Simulation summary

VTaC₂(110) slab [#123], 4.3 Å film | DFT-PBE | density of states within about 0.2 eV of the Fermi level: 0.501 states/eV per atom
Cr₂Te₃(11-20) slab [#148], 10.2 Å film | DFT-PBEsol | density of states within about 0.2 eV of the Fermi level: 0.485 states/eV per atom | spin polarisation near the Fermi level: 92.64 % | largest spin moment on one atom: 3.074 μB
NbMnGe [#189] | DFT (LDA) | density of states within about 0.2 eV of the Fermi level: 0.756 states/eV per atom | spin polarisation near the Fermi level: 19.74 % | largest spin moment on one atom: 0.592 μB
zincblende GaBi(110) slab, 6.7 Å film | vdW-DF-cx | density of states within about 0.2 eV of the Fermi level: 0.131 states/eV per atom